{"formula": "amorphous phase of In-Ga-Zn-O with 4:1:1 cation stoichiometry", "case": "O atom (bonded to 2 In and 2 Zn; 3.33 Å from the defect) at interstitial H (charge +1; as a hydroxyl; nearest metals In at 2.5 Å, Zn at 2.5 Å, In at 2.6 Å, In at 2.8 Å and In at 3.0 Å)", "xc": "r2SCAN meta-GGA", "remark": "not checked against measurements; a learned potential made the glass; without the cell's charged background, about 0.2 eV higher per unit of positive charge; with the core hole its sign may differ", "initial-state oxygen 1s core-electron binding energy minus its mean value in the film without defects [eV]": -0.52, "initial-state ΔBE(O 1s) vs. the same atom without the defect [eV]": 0.04}
{"formula": "amorphous Ga-Zn mixed oxide with a molar Ga-to-Zn ratio of 1:2", "case": "O atom (bonded to 1 Ga and 2 Zn; 3.88 Å from the defect) at an O vacancy holding one H (charge -1; as H on metal; the missing O was bonded to 1 Ga and 3 Zn; nearest metals Zn at 1.3 Å, Ga at 1.7 Å, Zn at 2.0 Å, Zn at 2.1 Å and Zn at 3.2 Å)", "xc": "r2SCAN meta-GGA", "remark": "not checked against measurements; a learned potential made the glass; it may ionize in a larger cell; metals trap two of the electrons, and in HSE06 such forms are almost never as stable as charge +1; without the cell's charged background, about 0.2 eV higher per unit of positive charge; with the core hole its sign may differ", "initial-state oxygen 1s core-electron binding energy minus its mean value in the film without defects [eV]": -0.17, "initial-state ΔBE(O 1s) vs. the same atom without the defect [eV]": 0.01}